Calculated properties

Si0.5Ge0.5(100)-(2×1) with one H on each dimer atom, then O added at 13.1 per nm², recoil ejection of OH from the surface, one run with OH recoiling as a unit at an initial 7.268 eV along the outward normal, bound to the surface by 1 O–Si bond, its O starting 0.26 Å below the uppermost atom, 1.22 nm² supercell at 0 K | r2SCAN molecular dynamics | maximum atomic displacement in the slab as the OH clears the surface 1.11 Å
p(2×2)-reconstructed Si(100) slab (initially adsorbate-free, tilted dimers) with H added at a surface density of 1.7 nm⁻², recoil ejection of SiH from the surface, 1.18 nm² cell, 0 K, one simulation of a 9.505 eV kick along the outward normal to the whole SiH unit, which is anchored by 3 Si-Si bonds and whose Si sits 1.38 Å below the top atom | r2SCAN molecular dynamics | maximum atomic displacement in the slab as the SiH clears the surface 1.16 Å